Computed values

Si₀.₅Ge₀.₅(100)-(2×1) with one H on each dimer atom, then H replaced by Cl at 4.9 per nm², recoil ejection of SiCl from the surface, 1.22 nm² cell, 0 K, one simulation of a 7.965 eV kick along the outward normal to the whole SiCl unit, which is anchored by 3 Si-Ge bonds and whose Si sits 2.03 Å below the top atom
functional: r2SCAN molecular dynamics
SiCl restoring force (t = 120.3 fs): 0.63 eV/Å
SiCl restoring force (t = 148.9 fs): 0.43 eV/Å
SiCl restoring force (t = 181.9 fs): 0.25 eV/Å